DFT results

Calculations on a Cl atom (in Cl4Mo; bonded to Mo, and to 3 Ti of the surface; one of 3 alike) of the adsorbed product of the step MoCl5 → MoCl4* + Cl* on bare Ti(0001) (coverage 0.84 per nm²) with r²SCAN ΔSCF on r²SCAN+rVV10 geometries (remark: not checked against measurements; the product may have lower forms) yield a Cl 2p3/2 binding energy shift relative to Cl bonded to H in gas-phase HCl (work function of the adsorbate-free surface added) of -2.78 eV, a Cl 2p3/2 BE shift, initial-state part (adsorbate-free surface WF added, reference: Cl bonded to H in gas-phase HCl) of 1.42 eV and a Cl 2p3/2 BE shift due to final-state effects, referenced to Cl bound to H in HCl vapor (WF of the adsorbate-free surface added to the BE) of -4.20 eV.
Calculations on gas-phase ligand exchange between SiH<sub>2</sub>(OCH<sub>3</sub>)<sub>2</sub> and BH<sub>3</sub> to form SiH<sub>3</sub>OCH<sub>3</sub> and BH<sub>2</sub>OCH<sub>3</sub> with ωB97X-D3(BJ) yield a ΔS‡ (298 K, 1 bar, singlet path, vs. separated reactants) of -163.8 J/(mol K) and a change in zero-point energy on going from the free reactants to the singlet transition state of 16.5 kJ mol⁻¹.
Calculations on the reaction Hf* + 4 F* + SiCl4(g) → Hf vacancy + HfF3Cl(g) + SiFCl3(g) at a top Hf atom (originally bonded to 6 F) on HfF4(-111) (1.78 nm² cell) with ωB97M-V//r²SCAN+rVV10 (remark: r2SCAN+rVV10 missed its lab check on which materials etch) yield an overall reaction energy per atom removed of 2.61 eV.
With r²SCAN, we obtain for boundary diffusion of the substitutional-Mn/Al-site-vacancy pair along the Σ3 (111) symmetric tilt boundary with [1-10] tilt axis in CsCl-type IrAl (remark: not checked against measurements) an energy of the defect at the boundary minus that of the same defect in bulk IrAl of 1.83 eV.